First-principles data

Formula & Symmetry & Method & Result \\
\hline
LaPd$_2$AlSn & P4/nmm & r²SCAN & perceptual lightness L* 81; a* -1; b* 19; CIELAB chroma C* 19 \\
BaNiCuSi & P-6m2 & r²SCAN & electric field gradient (EFG) V$_{zz}$ at nickel nuclei 4.58 ×10²¹ V/m²; asymmetry parameter η of the Ni EFG tensor 0.00; Ni quadrupolar coupling constant C$_Q$ (absolute value) 18.0 MHz; highest nuclear quadrupole resonance frequency of nickel 8.98 MHz; electric field gradient (EFG) V$_{zz}$ at copper nuclei 7.61 ×10²¹ V/m²; asymmetry parameter η of the Cu EFG tensor 0.00 \\
K$_2$ScP$_2$S$_7$ & P$\bar{1}$ & r2SCAN+rVV10 shifted to the HSE06 gap & refractive index extrapolated to infinite wavelength 2.17; high-frequency relative permittivity 4.71; RI at 589 nm 2.27; static electronic birefringence 0.119; birefringence value (Δn) at λ = 589 nm 0.141; constringence 15 \\
HfTi$_8$ & I4/mmm & r²SCAN & reflectivity at 450 nm 49 %; reflectivity at 550 nm 49 %; reflectivity at 633 nm 53 %; reflectivity at 650 nm 54 % \\